Computed values

Within derived from the RPA on formation and cohesion (on r2SCAN's orbitals), Li2Pt2H5 (Imma) is found to have a formation energy per H atom by the RPA of -0.404 eV.